According to HSE06@PBE, AgF3Li2 [C2/m] has a theoretical band gap of 4.01 eV.
At the DFT (PBE) level, Ge3Si2Sn [P3m1] (uniaxial ε_[0001] = +1%, ε⊥ = 0) shows a theoretical band gap of 0.00 eV.
At the HSE06@PBE level, wurtzite AlN [P6_3mc] (-1.5% (0001) biaxial strain) shows a theoretical band gap of 5.72 eV. In the lab, unstrained AlN (wurtzite, P63mc) shows a band gap of 6.0 eV (300 K).
According to HSE06 hybrid DFT, GeSc2SeTe3 [Imm2] (at p = 1.5 GPa) has a theoretical band gap of 0.72 eV.